Simulation summary

Calculations on PtS (P42/mmc) with r2SCAN yield a polaron effective mass mp* (holes) of 0.85 m0.